Computed values

Within r²SCAN+rVV10, In-doped wurtzite GaN with In on 8.33% of cation sites ((0001) film, in-plane biaxial strain +3%, a single quasi-random Ga44In4N48 configuration) (remark: not checked against measurements) is found to have a longitudinal sound speed along c at open circuit of 7.50 km/s. Within r²SCAN+rVV10, B-doped wurtzite GaN with B on 16.7% of cation sites ((0001) film, in-plane biaxial strain -2%, a single quasi-random Ga40B8N48 configuration) (remark: not checked against measurements) is found to have a longitudinal sound speed along c at open circuit of 8.51 km/s.